{"formula": "rutile GeO₂", "case": "(N_O + N_O) complex, charge -1, spin 1/2, about C1 symmetry, nucleus: O with 3 Ge at 1.85 to 1.91 Å, 2.71 Å from the atom with the most spin", "xc": "HSE06", "principal ¹⁷O hyperfine value (smallest in size) [MHz]": -0.60, "principal ¹⁷O hyperfine value (middle in size) [MHz]": -0.89, "principal ¹⁷O hyperfine value (largest in size) [MHz]": -8.35, "core-polarization part of the isotropic ¹⁷O hyperfine coupling [MHz]": 1.67}
{"formula": "α-Al₂O₃", "sg": "#167", "case": "(Cl_O + Y_Al) complex, charge +2, spin 1/2, about C1 symmetry, nucleus: O with 3 Al at 1.87 to 2.00 Å, with the most spin", "xc": "HSE06", "principal ¹⁷O hyperfine value (smallest in size) [MHz]": 62.3, "principal ¹⁷O hyperfine value (middle in size) [MHz]": 62.4, "principal ¹⁷O hyperfine value (largest in size) [MHz]": -263, "core-polarization part of the isotropic ¹⁷O hyperfine coupling [MHz]": 91.4}